Compound & System & Method & Remark & Core-level C 1s binding energy (from the vacuum level of the adsorbate-free surface, calibrated to one measured line) [eV] \\
\hline
amorphous SiO2 bearing 4.1 fluorine atoms per square nanometer & C atom (in C4H12HfO4; bonded to 3 H and O; C-O 1.40 Å; one of 3 alike) of reacted Hf(OMe)4 (split into C3H9HfO3 (on O) and CH3O (on Si)), coverage 0.69 per nm² & HSE06 ΔSCF on r2SCAN+rVV10 geometries & its lab check passed, but had no case like this; one small patch, and a learned potential made the glass; the surface is metastable, as it has a lower form; other products may be lower & 291.95 \\